DFT results

GGA-PBEsol gives the neutral indium vacancy (VIn) (4-fold site) in In₅MgSe₈ (I-4m2) (cell size N_atoms = 28) a density of electronic states g(E) within roughly 0.4 eV on either side of the Fermi level of 0.549 states/eV per atom.
optB88-vdW predicts that PtTe (R-3m) has a density of electronic states g(E) within roughly 0.4 eV on either side of the Fermi level of 0.468 states/eV per atom.